First-principles data

At the DD-PBE0 level, La substituting for Hf at the (-111) twin boundary in monoclinic HfO2 (charge -1, one solute atom per 1.32 nm²) (remark: not checked against measurements; no finite-size charge correction; the two grains differ in potential) shows a segregation energy from a substitutional site in bulk HfO2 (negative if bound) (most stable site) of -1.23 eV.